Relaxed structures from a DFT study of a neutral Bi atom on Ge's site in Cl-covered Ge(001)-2×1

They can include metastable forms and reference structures, such as a clean host or a free molecule. Learned potentials proposed many of the starting structures, and made any amorphous part.

A slab (BiCl8Ge111H16), relaxed in r2SCAN+rVV10 with the first 32 atoms held:
136
Lattice="11.3144 0 0 0 11.3144 0 0 0 35" pbc="T T F"
H 3.415 0.586 6
H 9.072 0.586 6
H 5.071 2.242 6
H 10.728 2.242 6
H 0.586 3.415 6
H 6.244 3.415 6
H 2.242 5.071 6
H 7.899 5.071 6
H 3.415 6.244 6
H 9.072 6.244 6
H 5.071 7.899 6
H 10.728 7.899 6
H 0.586 9.072 6
H 6.244 9.072 6
H 2.242 10.728 6
H 7.899 10.728 6
Ge 4.243 1.414 7
Ge 9.9 1.414 7
Ge 1.414 4.243 7
Ge 7.072 4.243 7
Ge 4.243 7.072 7
Ge 9.9 7.072 7
Ge 1.414 9.9 7
Ge 7.072 9.9 7
Ge 0 0 8.414
Ge 5.657 0 8.414
Ge 2.829 2.829 8.414
Ge 8.486 2.829 8.414
Ge 0 5.657 8.414
Ge 5.657 5.657 8.414
Ge 2.829 8.486 8.414
Ge 8.486 8.486 8.414
Ge 1.414 1.413 9.822
Ge 7.07 1.418 9.822
Ge 4.246 4.242 9.822
Ge 9.897 4.243 9.819
Ge 1.415 7.073 9.825
Ge 7.071 7.069 9.819
Ge 4.241 9.9 9.822
Ge 9.901 9.901 9.825
Ge 8.483 0.004 11.232
Ge 5.652 2.823 11.24
Ge 11.305 2.824 11.226
Ge 2.832 5.655 11.232
Ge 8.485 5.656 11.233
Ge 5.653 8.477 11.226
Ge 11.313 8.484 11.241
Ge 2.824 11.31 11.236
Ge 1.41 4.237 12.627
Ge 7.07 4.242 12.648
Ge 7.065 9.896 12.627
Ge 4.235 1.407 12.655
Ge 9.901 1.412 12.654
Ge 4.24 7.073 12.654
Ge 9.896 7.068 12.653
Ge 1.413 9.899 12.659
Ge 0.01 5.647 14.047
Ge 8.475 8.496 14.047
Ge 11.312 0 14.075
Ge 2.793 2.813 14.05
Ge 8.484 2.831 14.063
Ge 5.659 5.656 14.063
Ge 2.828 8.484 14.075
Ge 5.641 11.279 14.05
Ge 7.079 1.368 15.44
Ge 4.196 4.251 15.44
Ge 1.406 1.406 15.513
Ge 9.934 4.224 15.474
Ge 1.407 7.065 15.477
Ge 7.052 7.106 15.474
Ge 4.234 9.892 15.513
Ge 9.893 9.894 15.477
Ge 5.512 2.684 16.758
Ge 8.598 5.77 16.811
Ge 11.309 2.816 16.948
Ge 2.806 5.644 16.898
Ge 0.001 8.488 16.889
Ge 5.644 8.481 16.948
Ge 2.8 11.286 16.942
Ge 8.472 11.292 16.898
Ge 9.905 1.342 18.337
Ge 1.418 4.247 18.347
Ge 4.17 7.077 18.337
Ge 1.381 9.867 18.349
Ge 7.075 9.904 18.347
Ge 4.214 1.386 18.36
Bi 7.036 4.207 18.363
Ge 9.939 7.111 18.359
Ge 5.668 -0.001 19.771
Ge 2.827 2.839 19.771
Ge 0.015 5.663 19.769
Ge 2.76 8.449 19.779
Ge 8.491 8.501 19.769
Ge 11.277 11.246 19.779
Ge 8.572 2.629 19.915
Ge 5.457 5.744 19.915
Ge 1.393 1.392 21.111
Ge 9.917 4.231 21.149
Ge 7.059 7.089 21.149
Ge 4.22 9.879 21.112
Ge 7.035 1.341 21.335
Ge 4.169 4.207 21.335
Ge 1.388 7.047 21.289
Ge 9.876 9.874 21.289
Ge 0.006 2.807 22.527
Ge 8.452 5.624 22.506
Ge 5.635 8.492 22.527
Ge 2.803 11.289 22.497
Ge 11.282 8.454 22.739
Ge 5.628 2.8 22.751
Ge 2.774 5.636 22.77
Ge 8.464 11.26 22.77
Ge 1.449 9.936 24.046
Ge 4.147 1.319 24.06
Ge 9.943 1.451 24.051
Ge 1.327 4.156 24.104
Ge 7.102 4.274 24.059
Ge 9.805 6.977 24.061
Ge 4.28 7.114 24.051
Ge 6.984 9.813 24.104
Ge 0.493 0.487 25.315
Ge 2.282 2.269 25.335
Ge 8.97 3.31 25.317
Ge 10.745 5.101 25.329
Ge 6.138 6.141 25.317
Ge 7.929 7.917 25.329
Ge 3.315 8.979 25.315
Ge 5.097 10.768 25.335
Cl 8.42 2.761 27.324
Cl 5.59 5.592 27.324
Cl 2.765 8.433 27.322
Cl 11.261 11.251 27.322
Cl 2.815 2.764 27.36
Cl 11.252 5.63 27.352
Cl 8.458 8.424 27.352
Cl 5.592 11.301 27.36

A slab (BiCl8Ge111H16), relaxed in r2SCAN+rVV10 with the first 32 atoms held:
136
Lattice="11.3144 0 0 0 11.3144 0 0 0 35" pbc="T T F"
H 3.415 0.586 6
H 9.072 0.586 6
H 5.071 2.242 6
H 10.728 2.242 6
H 0.586 3.415 6
H 6.244 3.415 6
H 2.242 5.071 6
H 7.899 5.071 6
H 3.415 6.244 6
H 9.072 6.244 6
H 5.071 7.899 6
H 10.728 7.899 6
H 0.586 9.072 6
H 6.244 9.072 6
H 2.242 10.728 6
H 7.899 10.728 6
Ge 4.243 1.414 7
Ge 9.9 1.414 7
Ge 1.414 4.243 7
Ge 7.072 4.243 7
Ge 4.243 7.072 7
Ge 9.9 7.072 7
Ge 1.414 9.9 7
Ge 7.072 9.9 7
Ge 0 0 8.414
Ge 5.657 0 8.414
Ge 2.829 2.829 8.414
Ge 8.486 2.829 8.414
Ge 0 5.657 8.414
Ge 5.657 5.657 8.414
Ge 2.829 8.486 8.414
Ge 8.486 8.486 8.414
Ge 1.415 1.416 9.827
Ge 7.079 1.397 9.819
Ge 4.244 4.244 9.826
Ge 9.917 4.237 9.813
Ge 1.396 7.079 9.819
Ge 7.071 7.071 9.822
Ge 4.237 9.918 9.813
Ge 9.899 9.9 9.832
Ge 2.825 0.002 11.247
Ge 0.002 2.825 11.247
Ge 5.643 2.791 11.221
Ge 2.791 5.644 11.221
Ge 8.523 5.672 11.213
Ge 5.671 8.524 11.213
Ge 11.313 8.492 11.259
Ge 8.491 11.313 11.259
Ge 7.205 4.116 12.538
Ge 4.115 7.205 12.538
Ge 4.24 1.402 12.678
Ge 9.921 1.404 12.673
Ge 1.401 4.241 12.678
Ge 9.905 7.069 12.68
Ge 1.404 9.922 12.673
Ge 7.068 9.906 12.68
Ge 0.01 0.011 14.105
Ge 2.785 2.785 14.09
Ge 8.53 2.806 14.111
Bi 5.672 5.672 14.115
Ge 11.31 5.654 14.104
Ge 2.806 8.53 14.111
Ge 8.52 8.521 14.096
Ge 5.653 11.311 14.104
Ge 7.073 1.412 15.502
Ge 1.412 7.074 15.502
Ge 9.92 9.921 15.511
Ge 1.402 1.403 15.556
Ge 4.105 4.106 15.637
Ge 9.909 4.251 15.55
Ge 4.25 9.91 15.55
Ge 7.22 7.221 15.698
Ge 8.49 0.008 16.923
Ge 0.007 8.491 16.923
Ge 2.835 0.005 16.987
Ge 0.004 2.836 16.987
Ge 5.671 2.793 16.961
Ge 2.792 5.672 16.961
Ge 8.537 5.655 17.034
Ge 5.654 8.538 17.034
Ge 4.269 1.419 18.401
Ge 9.881 1.4 18.371
Ge 7.05 4.23 18.381
Ge 1.418 4.27 18.401
Ge 4.23 7.051 18.382
Ge 9.958 7.105 18.404
Ge 1.399 9.882 18.371
Ge 7.104 9.959 18.404
Ge 5.697 0.043 19.833
Ge 8.461 2.804 19.795
Ge 2.866 2.867 19.797
Ge 5.631 5.632 19.803
Ge 0.042 5.698 19.833
Ge 2.803 8.462 19.795
Ge 8.527 8.528 19.799
Ge 11.289 11.29 19.788
Ge 1.418 1.419 21.115
Ge 9.897 4.249 21.128
Ge 7.079 7.08 21.118
Ge 4.248 9.898 21.128
Ge 7.081 1.435 21.317
Ge 4.248 4.249 21.307
Ge 1.434 7.082 21.317
Ge 9.91 9.911 21.303
Ge 2.831 0.005 22.501
Ge 0.004 2.833 22.501
Ge 8.485 5.665 22.508
Ge 5.664 8.486 22.508
Ge 8.498 0.012 22.759
Ge 5.666 2.845 22.768
Ge 2.845 5.666 22.768
Ge 0.011 8.499 22.759
Ge 4.18 1.354 24.052
Ge 9.978 1.491 24.063
Ge 1.353 4.181 24.052
Ge 7.143 4.327 24.073
Ge 9.84 7.014 24.053
Ge 4.326 7.144 24.073
Ge 7.013 9.841 24.053
Ge 1.49 9.979 24.063
Ge 0.536 0.537 25.32
Ge 2.312 2.313 25.312
Ge 9.022 3.366 25.315
Ge 10.799 5.142 25.308
Ge 6.2 6.201 25.334
Ge 7.976 7.977 25.315
Ge 3.365 9.023 25.315
Ge 5.141 10.8 25.308
Cl 0.011 0.012 27.338
Cl 5.677 0.022 27.32
Cl 8.5 2.838 27.333
Cl 2.853 2.854 27.321
Cl 0.022 5.679 27.32
Cl 2.836 8.5 27.333
Cl 8.52 8.521 27.323
Cl 5.677 5.678 27.353

A slab (BiCl7Ge111H16), relaxed in r2SCAN+rVV10 with the first 32 atoms held:
135
Lattice="11.3144 0 0 0 11.3144 0 0 0 35" pbc="T T F"
H 3.415 0.586 6
H 9.072 0.586 6
H 5.071 2.242 6
H 10.728 2.242 6
H 0.586 3.415 6
H 6.244 3.415 6
H 2.242 5.071 6
H 7.899 5.071 6
H 3.415 6.244 6
H 9.072 6.244 6
H 5.071 7.899 6
H 10.728 7.899 6
H 0.586 9.072 6
H 6.244 9.072 6
H 2.242 10.728 6
H 7.899 10.728 6
Ge 4.243 1.414 7
Ge 9.9 1.414 7
Ge 1.414 4.243 7
Ge 7.072 4.243 7
Ge 4.243 7.072 7
Ge 9.9 7.072 7
Ge 1.414 9.9 7
Ge 7.072 9.9 7
Ge 0 0 8.414
Ge 5.657 0 8.414
Ge 2.829 2.829 8.414
Ge 8.486 2.829 8.414
Ge 0 5.657 8.414
Ge 5.657 5.657 8.414
Ge 2.829 8.486 8.414
Ge 8.486 8.486 8.414
Ge 1.414 1.414 9.818
Ge 7.072 1.414 9.824
Ge 4.243 4.243 9.824
Ge 9.9 4.243 9.819
Ge 1.414 7.072 9.824
Ge 7.072 7.071 9.818
Ge 4.243 9.9 9.818
Ge 9.9 9.9 9.824
Ge 2.828 0 11.226
Ge 8.486 0 11.238
Ge 0 2.828 11.226
Ge 5.657 2.829 11.238
Ge 2.829 5.657 11.238
Ge 8.485 5.657 11.226
Ge 0 8.486 11.238
Ge 5.657 8.485 11.226
Ge 4.238 1.41 12.644
Ge 9.905 1.419 12.645
Ge 1.409 4.238 12.644
Ge 7.076 4.248 12.645
Ge 4.248 7.076 12.645
Ge 9.895 7.067 12.644
Ge 1.419 9.905 12.645
Ge 7.067 9.895 12.644
Ge 0.007 0.007 14.059
Ge 2.822 2.822 14.057
Ge 8.492 2.836 14.056
Ge 5.663 5.664 14.06
Ge 11.307 5.65 14.056
Ge 2.836 8.493 14.056
Ge 8.479 8.479 14.058
Ge 5.65 11.307 14.055
Ge 7.071 1.415 15.447
Ge 1.415 7.071 15.447
Ge 1.416 1.416 15.492
Ge 4.242 4.242 15.452
Ge 9.9 4.243 15.489
Ge 7.072 7.072 15.492
Ge 4.243 9.9 15.489
Ge 9.899 9.9 15.451
Ge 2.831 0.001 16.912
Ge 8.484 0.002 16.852
Ge 0 2.831 16.913
Ge 5.657 2.826 16.854
Ge 2.825 5.657 16.854
Ge 8.487 5.657 16.913
Ge 0.002 8.484 16.852
Ge 5.656 8.488 16.913
Ge 4.267 1.434 18.301
Ge 9.878 1.394 18.294
Ge 7.049 4.219 18.294
Ge 1.433 4.267 18.301
Ge 4.219 7.049 18.294
Ge 9.927 7.092 18.296
Ge 1.393 9.878 18.294
Ge 7.091 9.927 18.296
Ge 5.688 0.028 19.722
Ge 8.457 2.799 19.709
Ge 2.858 2.858 19.708
Ge 5.625 5.625 19.703
Ge 0.028 5.688 19.722
Ge 2.799 8.458 19.709
Ge 8.52 8.52 19.699
Ge 11.283 11.283 19.705
Ge 1.412 1.412 21.028
Ge 9.89 4.244 21.044
Ge 7.074 7.074 21.011
Ge 4.244 9.89 21.044
Ge 7.08 1.416 21.216
Ge 4.242 4.242 21.206
Ge 1.416 7.079 21.216
Ge 9.9 9.9 21.207
Ge 11.31 2.821 22.413
Ge 8.472 5.676 22.411
Ge 5.676 8.472 22.411
Ge 2.821 11.31 22.413
Ge 5.668 2.84 22.655
Ge 2.84 5.667 22.655
Ge 11.308 8.493 22.665
Ge 8.493 11.308 22.665
Ge 4.189 1.35 23.941
Ge 1.35 4.189 23.941
Ge 9.975 1.466 23.98
Ge 7.114 4.351 23.958
Ge 9.817 7.013 23.96
Ge 4.351 7.114 23.958
Ge 7.013 9.817 23.96
Ge 1.466 9.975 23.981
Ge 0.549 0.549 25.242
Ge 2.332 2.332 25.187
Ge 8.993 3.359 25.166
Ge 10.783 5.13 25.19
Ge 3.359 8.993 25.166
Ge 5.13 10.784 25.19
Ge 7.975 7.975 25.262
Bi 6.027 6.027 25.843
Cl 2.937 2.936 27.173
Cl 8.403 2.931 27.205
Cl 11.287 5.64 27.223
Cl 2.931 8.404 27.205
Cl 8.728 8.727 27.151
Cl 5.639 11.287 27.223
Cl 0.085 0.085 27.291
